Simulation summary

Crystal	Space group	System	Method	Remark	Result
indium nitride	P6$_{3}$mc	(0001) extrinsic stacking fault	r²SCAN	not checked against measurements	fault energy 126 mJ/m²; fault energy before relaxation 129 mJ/m²
zinc selenide	F-43m	coherent (111) twin boundary, rotation twin, electron density of 2×10²⁰ /cm³ in the conduction band	LDA on r2SCAN geometries	not checked against measurements	fault energy 11.8 mJ/m²
copper	Fm-3m	intrinsic stacking fault (ISF) on (111), 3% compressive strain normal to the plane, including the work done against the constant normal stress	RPBE on r2SCAN geometries	not checked against measurements	fault energy 52.2 mJ/m²
GaAs	F-43m	antiphase boundary on (112), after sliding sideways from the ideal structure, mean of two inequivalent boundaries	PBEsol on r2SCAN geometries	not checked against measurements; the two boundaries charge each other, so it depends on their spacing	fault energy 591 mJ/m²
boron nitride	F-43m	coherent (111) twin boundary, rotation-type twin, free-carrier density 2×10²⁰ h⁺/cm³	PBEsol on r2SCAN geometries	not checked against measurements	fault energy 76.8 mJ/m²
scandium	P6$_{3}$/mmc	I$_{2}$ stacking fault on (0001)	r²SCAN	not checked against measurements	fault energy 193 mJ/m²; fault energy before relaxation 205 mJ/m²
aluminum antimonide	F-43m	intrinsic stacking fault (ISF) on (111), ε$_{zz}$ = +3% (z ∥ plane normal), enthalpy at the corresponding fixed σ$_{zz}$	HSE06 on r2SCAN geometries	not checked against measurements	fault energy 19.9 mJ/m²
Cu$_{3}$Au	Pm-3m	(111) superlattice intrinsic stacking fault, fault vector 1/3[-1-12], 2% in-plane biaxial tensile strain	RPBE on r2SCAN geometries	the same calculation in r2SCAN missed its lab check	fault energy 61.8 mJ/m²
silicon	P6$_{3}$/mmc	four-layer cubic inclusion on (0001), for the pair of bounding faces	PBEsol on r2SCAN geometries	not checked against measurements	fault energy -107 mJ/m²
Be	P63/mmc	extrinsic stacking fault on (0001)	PBEsol on r2SCAN geometries	not checked against measurements	fault energy 785 mJ/m²
AlN	P63mc	I2 stacking fault on (0001)	r2SCAN with an RPA correction	-	fault energy 217 mJ/m²
cadmium telluride	F-43m	(111) extrinsic stacking fault	r²SCAN	not checked against measurements	fault energy 9.2 mJ/m²; fault energy before relaxation 9.4 mJ/m²
zinc sulfide	F-43m	(110) antiphase boundary, after in-plane rigid-body translation from the ideal structure, free electron concentration 10×10²⁰ cm⁻³	HSE06 on r2SCAN geometries	not checked against measurements; the cell has little or no gap	fault energy 939 mJ/m²
indium antimonide	F-43m	coherent (111) twin boundary, rotation twin, 3% compression along the plane normal, enthalpy at that constant normal stress	PBEsol on r2SCAN geometries	not checked against measurements	fault energy 21.0 mJ/m²
indium phosphide	F-43m	intrinsic stacking fault (ISF) on (111), ε$_{zz}$ = +3% (z ∥ plane normal), enthalpy at the corresponding fixed σ$_{zz}$	LDA on r2SCAN geometries	not checked against measurements	fault energy 18.3 mJ/m²
Cu$_{3}$Pd	Pm-3m	complex stacking fault (combined antiphase boundary and intrinsic stacking fault) on (111), R = 1/6[11-2]	PBEsol on r2SCAN geometries	the same calculation in r2SCAN missed its lab check	fault energy 116 mJ/m²
indium arsenide	P6$_{3}$mc	four-layer cubic inclusion on (0001), for the pair of bounding faces	LDA on r2SCAN geometries	not checked against measurements	fault energy -70.7 mJ/m²
gallium antimonide	F-43m	(110) antiphase boundary, at a hole carrier density n$_{h}$ of 10×10^20 cm^-3	LDA on r2SCAN geometries	not checked against measurements	fault energy 155 mJ/m²
ruthenium	P6$_{3}$/mmc	intrinsic I$_{1}$ fault on the (0001) plane, 2% biaxial tensile strain in the plane	RPBE on r2SCAN geometries	not checked against measurements	fault energy 338 mJ/m²
silver	Fm-3m	(111) extrinsic stacking fault	RPBE on r2SCAN geometries	not checked against measurements	fault energy 13.1 mJ/m²
germanium	Fd-3m	intrinsic stacking fault (ISF) on (111), 2% biaxial tensile strain in the plane	LDA on r2SCAN geometries	not checked against measurements	fault energy 87.5 mJ/m²
FeAl	Pm-3m	antiphase boundary on (112), with a shift of 1/2[11-1]	LDA on r2SCAN geometries	the same calculation in r2SCAN missed its lab check	fault energy 581 mJ/m²
GaP	F-43m	antiphase boundary on (110), after sliding sideways from the ideal structure, under 2% tensile biaxial strain in the plane	HSE06 on r2SCAN geometries	not checked against measurements	fault energy 557 mJ/m²
gallium nitride	P6$_{3}$mc	I$_{2}$ stacking fault on (0001), n = 10×10²⁰ cm⁻³	r²SCAN	not checked against measurements	fault energy 35.6 mJ/m²